Calculations on the (010) surface of GdSeO3Cl [Pnma] (3.5 Å film) with HISS yield an electron affinity of 1.82 eV.

With PBEsol, we obtain for a (001) thin film of IrBiO₄ (~7 Å thick, indexed on the ordered crystal's axes, outermost Bi replaced by As) an electron affinity of 5.81 eV.

With sX-LDA, we obtain for the orthorhombic KSnH(100) surface [Ama2] (film thickness 14.0 Å) an electron affinity of 2.77 eV.

With r2SCAN, we obtain for a 2D slab of InBiS an electron affinity of 3.39 eV.

Calculations on the orthorhombic Ca₂CdSb₂(010) surface [Pnma] (film thickness 9.2 Å) with HSE06 yield an electron affinity of 3.21 eV.

Calculations on the (110) surface of FrGaSSe [P-1] (10.6 Å film) with PBEsol yield an electron affinity of 2.60 eV.

Calculations on the orthorhombic KGeNO(100) surface [Pca2₁] (film thickness 5.7 Å) with r2SCAN yield an electron affinity of 1.70 eV.

Calculations on the cubic V₄GaSe₈(001) surface (film thickness 10.0 Å) with HSE06 (remark: doubtful: the cells may differ in a second way, such as a distortion that only some of them made, so their differences needn't come from the stated change) yield an electron affinity of 4.90 eV.